We ran r2SCAN on ordered Ga<sub>0.2</sub>Al<sub>0.8</sub>N (space group Cmc2<sub>1</sub>) and found that its density is 3.88 g/cm3, its decomposition energy ΔE<sub>d</sub> (compound minus competing phases) is 2 meV/atom and its cohesive energy (E<sub>coh</sub>) is 5.55 eV per atom.
When Al2SnSi2 (space group I41/amd) is calculated with r2SCAN, the density is 3.11 g/cm3, the decomposition energy ΔE<sub>d</sub> (compound minus competing phases) is 225 meV/atom, the cohesive energy (E<sub>coh</sub>) is 3.73 eV per atom and the DOS at the Fermi level is 0.23 per eV per atom.
When SrNb<sub>2</sub>O<sub>5</sub> (space group P2/m) is calculated with r2SCAN, the density is 5.55 g/cm3, the decomposition energy ΔE<sub>d</sub> (compound minus competing phases) is 18 meV/atom, the cohesive energy (E<sub>coh</sub>) is 6.62 eV per atom and the DOS at the Fermi level is 0.17 per eV per atom.
When TiVZn4 (space group F-43m) is calculated with r2SCAN, the density is 6.91 g/cm3, the decomposition energy ΔE<sub>d</sub> (compound minus competing phases) is 18 meV/atom, the cohesive energy (E<sub>coh</sub>) is 2.73 eV per atom and the DOS at the Fermi level is 0.39 per eV per atom.
When corundum-type In2O3 (space group R-3c) (no spin) is calculated with r2SCAN+U, the density is 7.23 g/cm3. In the lab, In2O3 (α, corundum, R-3c) shows a density of 7.3115 g/cm³.
We ran r2SCAN on SrMo<sub>2</sub>SnAs<sub>6</sub> (space group P-1) and found that its density is 6.45 g/cm3, its decomposition energy ΔE<sub>d</sub> (compound minus competing phases) is 78 meV/atom, its cohesive energy (E<sub>coh</sub>) is 3.74 eV per atom and its DOS at the Fermi level is 0.26 per eV per atom.
When Y<sub>2</sub>PdO<sub>4</sub> (space group Pbca) (treated as non-magnetic) is calculated with r2SCAN, the density is 6.30 g/cm3 and the cohesive energy (E<sub>coh</sub>) is 6.31 eV per atom.
When Sc<sub>2</sub>S<sub>3</sub> (space group R-3m) (treated as non-magnetic) is calculated with r2SCAN+rVV10, the density is 2.90 g/cm3 and the cohesive energy (E<sub>coh</sub>) is 5.67 eV per atom. Experimentally, Sc2S3 (Fddd) has a cohesive energy of 5.71 eV per atom (heats of formation). Experimentally, Sc2S3 (orthorhombic, Fddd) has a density of 2.91 g/cm³ (298 K).